Calculated properties

Calculations on L11-ordered AuCu with EAM (force field) (remark: doubtful: it relaxed to a cell whose proportions differ from the given one's by over 8%) yield a total energy with respect to the I41/amd structure of 29.42 meV atom⁻¹.
With SCAN, we obtain for yttrium vanadate in Cmcm (remark: doubtful: it includes the strain energy of another functional's geometry) a total energy with respect to the I41/amd structure of 98.00 meV atom⁻¹.